Computed values

[ωB97M-V/SMD//B3LYP-D4] first intermediate in the aqueous oxidation of the Ge-Si bond of Ge(GeH3)(SiH3)(OH)-SiH3 (a cluster model of SiGe) by HO2⁻, 3 further explicit waters, etchant at 1 mol/L, multistep oxidation; at this point: with the bond whole: Ge-Si Wiberg bond order (bond to the leaving group) = 0.89, intrinsic atomic orbital charge on the central Ge = 0.28 e, intrinsic atomic orbital charge on the leaving Si = 0.59 e
[ωB97M-V/SMD//B3LYP-D4] fourth transition state in the aqueous oxidation of the Ge-Si bond of Ge(SiH3)(OH)2-SiH3 (a cluster model of SiGe) by HO2⁻, 3 further explicit waters, etchant at 1 mol/L, multistep oxidation; at this point: Ge-O forms and O-O breaks: Ge-Si Wiberg bond order (bond to the leaving group) = 0.24, intrinsic atomic orbital charge on the central Ge = 0.55 e, intrinsic atomic orbital charge on the leaving Si = 0.91 e, Ge-O Wiberg bond order (forming bond) = 0.15
[ωB97M-V/SMD//B3LYP-D4] intermediate in the aqueous oxidation of the Ge-Si bond of GeH2(OH)-SiH3 (a cluster model of SiGe) by HO2⁻, 3 further explicit waters, etchant at 1 mol/L, multistep oxidation; at this point: with the bond whole: Ge-Si Wiberg bond order (bond to the leaving group) = 0.92, intrinsic atomic orbital charge on the central Ge = 0.57 e, intrinsic atomic orbital charge on the leaving Si = 0.54 e
[ωB97M-V/SMD//B3LYP-D4] transition state in the aqueous cleavage of the Ge-Si bond of Ge(SiH3)3-SiH3 (a cluster model of SiGe) by water, 3 further explicit waters, in pure water, direct path with no adduct; at this point: Ge-O forms, Ge-Si breaks and H transfer: Ge-Si Wiberg bond order (bond to the leaving group) = 0.07, intrinsic atomic orbital charge on the central Ge = 0.23 e, intrinsic atomic orbital charge on the leaving Si = -0.26 e, Ge-O Wiberg bond order (forming bond) = 0.03
[ωB97M-V/SMD//B3LYP-D4] first transition state in the aqueous oxidation of the Ge-Si bond of Ge(SiH3)2F-SiH3 (a cluster model of SiGe) by peracetic acid, 3 further explicit waters, etchant at 1 mol/L, multistep oxidation; at this point: Si-O forms and H transfer: Ge-Si Wiberg bond order (bond to the leaving group) = 0.93, intrinsic atomic orbital charge on the central Ge = 0.33 e, intrinsic atomic orbital charge on the leaving Si = 0.54 e
[ωB97M-V/SMD//B3LYP-D4] intermediate in the aqueous cleavage of the Ge-Si bond of GeF3-SiH3 (a cluster model of SiGe) by water, 3 further explicit waters, in pure water, associative path; at this point: adduct: Ge-Si Wiberg bond order (bond to the leaving group) = 0.91, intrinsic atomic orbital charge on the central Ge = 1.45 e, intrinsic atomic orbital charge on the leaving Si = 0.45 e, Ge-O Wiberg bond order (new bond) = 0.37
[ωB97M-V/SMD//B3LYP-D4] transition state in the aqueous oxidation of the Ge-Si bond of Ge(SiH3)(OH)2-SiH3 (a cluster model of SiGe) by Br2, 3 further explicit waters, etchant at 1 mol/L, one-step oxidation; at this point: Ge-Br forms, Si-Br forms, Ge-Si breaks and Br-Br breaks: Ge-Si Wiberg bond order (bond to the leaving group) = 0.66, intrinsic atomic orbital charge on the central Ge = 0.90 e, intrinsic atomic orbital charge on the leaving Si = 0.38 e, Ge-Br Wiberg bond order (forming bond) = 0.17
[ωB97M-V/SMD//B3LYP-D4] second transition state in the aqueous cleavage of the Ge-Si bond of Ge(OSiH3)(SiH3)2-SiH3 (a cluster model of SiGe under its native oxide) by F⁻, 3 further explicit waters, etchant at 1 mol/L, associative path; at this point: Ge-O forms and Ge-Si breaks: Ge-Si Wiberg bond order (bond to the leaving group) = 0.25, intrinsic atomic orbital charge on the central Ge = 0.79 e, intrinsic atomic orbital charge on the leaving Si = -0.22 e, Ge-O Wiberg bond order (forming bond) = 0.07
[ωB97M-V/SMD//B3LYP-D4] second transition state in the aqueous oxidation of the Ge-Si bond of GeH(SiH3)(OH)-SiH3 (a cluster model of SiGe) by HO2⁻, 3 further explicit waters, etchant at 1 mol/L, multistep oxidation; at this point: Ge-O forms, Ge-Si breaks and O-O breaks: Ge-Si Wiberg bond order (bond to the leaving group) = 0.38, intrinsic atomic orbital charge on the central Ge = 0.27 e, intrinsic atomic orbital charge on the leaving Si = 0.84 e, Ge-O Wiberg bond order (forming bond) = 0.18
[ωB97M-V/SMD//B3LYP-D4] first transition structure for scission of the Ge-Si bond of GeH2(SiH3)-SiH3, a molecular model of SiGe, by the F⁻ ion in water, 3 further explicit waters, etchant at 1 mol/L, direct path with no adduct; at this point: Ge-F forms, Ge-O forms and Ge-Si breaks: Ge-Si Wiberg bond order (bond to the leaving group) = 0.03, intrinsic atomic orbital charge on the central Ge = 0.70 e, intrinsic atomic orbital charge on the leaving Si = -0.27 e
[ωB97M-V/SMD//B3LYP-D4] second transition state in the aqueous cleavage of the Ge-Si bond of Ge(SiH3)(OH)2-SiH3 (a cluster model of SiGe) by HF with HCl, 3 further explicit waters, etchant at 1 mol/L, its parts already together, associative path; at this point: Ge-Si breaks and H transfer: Ge-Si Wiberg bond order (bond to the leaving group) = 0.45, intrinsic atomic orbital charge on the central Ge = 1.06 e, intrinsic atomic orbital charge on the leaving Si = 0.56 e
[ωB97M-V/SMD//B3LYP-D4] TS1 for Ge-Si hydrolysis of Ge(OH)3-SiH3 (SiGe cluster model) in water, 3 further explicit waters, in pure water, associative path; at this point: Ge-O forms and 2 H transfers: Ge-Si Wiberg bond order (bond to the leaving group) = 0.90, intrinsic atomic orbital charge on the central Ge = 1.31 e, intrinsic atomic orbital charge on the leaving Si = 0.38 e, Ge-O Wiberg bond order (forming bond) = 0.47
[ωB97M-V/SMD//B3LYP-D4] transition state in the aqueous cleavage of the Ge-Si bond of GeH-Si at a corner of a ten-atom cage cut from silicon and capped with H, as on a (111) face, with Si elsewhere (a cluster model of SiGe) by HF, 3 further explicit waters, etchant at 1 mol/L, direct path with no adduct; at this point: Ge-F forms, Ge-Si breaks and H transfer: Ge-Si Wiberg bond order (bond to the leaving group) = 0.07, intrinsic atomic orbital charge on the central Ge = 0.52 e, intrinsic atomic orbital charge on the leaving Si = -0.26 e, Ge-F Wiberg bond order (forming bond) = 0.54
[ωB97M-V/SMD//B3LYP-D4] intermediate in the aqueous oxidation of the Ge-Si bond of Ge(SiH3)(OH)2-SiH3 (a cluster model of SiGe) by H2SO5, 3 further explicit waters, etchant at 1 mol/L, its parts already together, multistep oxidation; at this point: adduct: Ge-Si Wiberg bond order (bond to the leaving group) = 0.94, intrinsic atomic orbital charge on the central Ge = 0.81 e, intrinsic atomic orbital charge on the leaving Si = 0.46 e
[ωB97M-V/SMD//B3LYP-D4] second saddle point on the path by which F⁻ cleaves the Ge–Si bond of the SiGe model compound Ge(SiH3)(OH)2-SiH3 in water, 4 further explicit waters, etchant at 1 mol/L, associative path; at this point: Ge-Si breaks: Ge-Si Wiberg bond order (bond to the leaving group) = 0.12, intrinsic atomic orbital charge on the central Ge = 1.32 e, intrinsic atomic orbital charge on the leaving Si = -0.28 e
[ωB97M-V/SMD//B3LYP-D4] first transition state in the aqueous oxidation of the Ge-Si bond of Ge(GeH3)(SiH3)(OH)-SiH3 (a cluster model of SiGe) by HO2⁻, 3 further explicit waters, etchant at 1 mol/L, multistep oxidation; at this point: Si-O forms: Ge-Si Wiberg bond order (bond to the leaving group) = 0.96, intrinsic atomic orbital charge on the central Ge = 0.36 e, intrinsic atomic orbital charge on the leaving Si = 0.43 e